DFT results

Crystal & Symmetry & System & Functional & Remark & Mean electron mass [electron masses] \\
\hline
Li8O2BrCl3 & Amm2, No. 38 & - & r²SCAN & - & 0.53 \\
Ge2TeS3 & C2, No. 5 & - & r2SCAN-L & - & 0.70 \\
strontium zinc oxide & P3_121, No. 152 & - & GGA-PBEsol & - & 0.36 \\
Zr3Pd3GeSi2 & Imm2, No. 44 & - & GGA-PBEsol & doubtful & 0.69 \\
Cs3RbSc4S8 & R3m & - & GGA-PBEsol & - & 0.60 \\
Cs2MoOCl5 & I4mm, No. 107 & - & r²SCAN & - & 2.22 \\
Sn4GeSSe9 & Cm, No. 8 & - & r2SCAN+D3(BJ)+SOC & doubtful & 0.44 \\
Sn2PtS5Se & Cm, No. 8 & - & rVV10 & doubtful & 0.80 \\
YAgSSe & R-3m & - & MS1 & - & 0.35 \\
Mg2CdZnSe4 & I-42m, No. 121 & - & TM & - & 0.16 \\
Cs2PdSe2 & Pbam, No. 55 & - & HISS & - & 0.66 \\
Bi2Sb4Se3Te6 & Cm, No. 8 & 2D form, 2-layer & HSE06+D3(BJ) & - & 0.10 \\
TaNbI6Br2 & C2, No. 5 & - & rVV10 & doubtful: the gap is so narrow that the bands may be inverted & 1.20 \\
Nb4Co4Si3Ge & P-43m, No. 215 & - & OFR2 & - & 0.24 \\
CdAlInO4 & Imma, No. 74 & - & r²SCAN & - & 0.26 \\
BeZnTe2 & Pmc2_1, No. 26 & - & GGA-PBEsol & doubtful & 0.31 \\